LaSi$_2$Ti (Pmn2$_1$, #31), (100)-oriented surface, t$_{film}$ = 9.3 Å by PBEsol -> density of states within about 0.2 eV of the Fermi level 0.764 states/eV per atom
MgCdHgTe3 (Imm2), (010) surface, 4.6 Å film by HSE06@PBE -> electron affinity 3.4 eV
chalcopyrite copper aluminum ditelluride, (110)-oriented surface, t$_{film}$ = 10.8 Å by HSE06 -> ionization potential 5.7 eV
AlAs$_4$GaIn$_2$ (R3m, #160), neutral V$_{In}$ (site 2 of 2), supercell size: 32 atoms, reference: pure elements by LDA (remark: doubtful: it includes the strain energy of another functional's geometry) -> defect formation energy 3.2 eV